Simulation summary

missing oxygen atom in the amorphous InGaZnO4 network, sample #8 (168 atoms), Fermi level at the CBM, relative to ½O2
functional: DD-PBE0
remark: a learned potential made the glass; not checked against measurements; corrected for the glass's own relaxation
minimum formation energy among the sites for charge +2: 2.99 eV

H_i in a-Ga-Zn-O (Ga:Zn = 1:5), average over samples, Fermi energy at the conduction band bottom, with respect to ½H2
functional: DD-PBE0
remark: a learned potential made the glass; not checked against measurements
minimum formation energy among the sites for charge +1: -0.42 eV
lowest formation energy over sites at charge -1, considering only hydride configurations at -1: -0.20 eV

an O vacancy in amorphous In-Zn oxide (In:Zn = 5:1), 174-atom sample no. 1, Fermi level at the conduction band minimum, against ½O2
functional: HISS
remark: a learned potential made the glass; not checked against measurements
minimum formation energy among the sites for charge +2: 2.28 eV
minimum formation energy among the sites for charge 0: 2.24 eV

H_i in a-In-Ga-O (In:Ga = 1:5), sample #7 (180 atoms), Fermi level at the CBM, relative to ½H2
functional: HSE06 (relaxed in HSE06)
remark: a learned potential made the glass; not checked against measurements
minimum formation energy among the sites for charge +1: -0.53 eV
lowest formation energy over sites at charge -1, considering only hydride configurations at -1: 0.39 eV